With r2SCAN, we obtain for orthorhombic Au₄Mg₄Y₃ (Immm) a mean Bader charge (Y) of 1.70 e, a mean Bader charge (Mg) of 1.45 e and a mean Bader charge (Au) of -2.73 e.